compound & symmetry & theory & result \\
\hline
TlGdP2S6 & P21 & r2SCAN+rVV10 & other spins edge below the valence band top 0.02 eV; other spins edge above the conduction band bottom 0.10 eV \\
tetragonal Hf$_5$Co$_4$Pd & P4/mmm & DFT (r2SCAN) & volume 16.4 Å³ per atom \\
orthorhombic CaLaCuS$_3$ & Pnma & DFT (r2SCAN) & energy of formation -1.93 eV per atom \\
CuCrO2 & P63/mmc & r2SCAN+U & hole mass (in the ab plane) 2.5 m_e; hole mass (along c) 11 m_e \\